Formula & Symmetry & System & Functional & Surface energy σ [J/m^2] \\
\hline
holmium rhodium germanide HoRh$_{3}$Ge$_{7}$ & R$\bar{3}$c, no. 167 & (10$\bar{1}$1) surface plane & r2SCAN+rVV10 & 1.4 \\